At the PBEsol on HSE06 geometries level, the Fe_i–Al_Si center in Si (charge +1, spin 2, about Cs symmetry, nucleus: Si with 3 Si at 2.35 to 2.36 Å, 1 Al at 2.46 Å and 1 Fe at 2.80 Å, 2.8 Å from the atom with the most spin) shows a net spin on the atom (in its Voronoi cell) of 0.041 electrons.